Calculated properties

Formula	Symmetry	Theory	Calculated E_gap [eV]
Pd2CuSn	Fm-3m	HSE06	0.00